With DFT (r2SCAN), we obtain for AlCuMg₂Te₄ (I4̄, no. 82) an E_form of -0.7 eV per atom.

Calculations on Fe₁₀Ga₃Sb₄ (P6₃/m, no. 176) with DFT (r2SCAN) yield an E_form of 0.0 eV per atom.

With HSEsol, we obtain for Al₂Ca₃F₂O₅ (I4/mmm, no. 139) an E_form of -3.4 eV per atom.

With DFT (r2SCAN), we obtain for NbO₈Sb₃ (P1̄, no. 2) an E_form of -1.9 eV per atom.

Calculations on In4SnS4 (Pa-3) with HSEsol yield an E_form of -0.6 eV per atom.

Calculations on ZnBe2F6 (C2/c) with hybrid DFT (HSE06) yield an E_form of -3.1 eV per atom.

With r2SCAN+rVV10, we obtain for CuInSe₂ (P2/m, no. 10) an E_form of -0.5 eV per atom. Experimentally, CuInSe2 (I-42d) has a formation enthalpy of -200 kJ/mol, or -0.52 eV/atom.

With DFT (r2SCAN), we obtain for O₃₅Pb₄Sr₁₁Ti₁₀ (I4, no. 79) an E_form of -3.1 eV per atom.

Calculations on AlZr3Ge2Te3 (P3m1) with r2SCAN+rVV10 yield an E_form of -0.8 eV per atom.

With r2SCAN+U+rVV10, we obtain for AlNaNi₂O₆ (P2/m, no. 10) an E_form of -1.6 eV per atom.

Calculations on W4SeS7 (P63mc) with DFT (r2SCAN) yield an E_form of -0.9 eV per atom.

Calculations on Ga₂Mn₅N (Cmmm, no. 65) with DFT (r2SCAN) yield an E_form of -0.3 eV per atom.